Computed values

crystal, system, functional, remark, log10 of the reaction rate per free site (s⁻¹) from the gas at 1 Torr and 25 °C, log10 of the reaction rate per free site (s⁻¹) from the gas at 1 Torr and 250 °C, log10 of the reaction rate per free site (s⁻¹) from the gas at 1 Torr and 600 °C, log10 of the first-order rate constant in s⁻¹ for reaction of the adsorbed reactant at 25 °C, log10 of the first-order rate constant in s⁻¹ for reaction of the adsorbed reactant at 250 °C, log10 of the first-order rate constant in s⁻¹ for reaction of the adsorbed reactant at 600 °C
"(2×1) Si(100) with F on every dimer atom, one each", "etch step (*Si)2SiF2 + HF(g) → (*Si)SiF3 + *SiH (HF breaking the Si-Si back bond; once the site has reacted with 1 F2), A = 1.18 nm² per surface cell", transition-state theory on ωB97M-V//r2SCAN+rVV10 with a CCSD(T) cluster correction, r2SCAN+rVV10 missed its lab check on barriers, -20.6, -10.6, -5.2, -15.6, -3.7, 2.6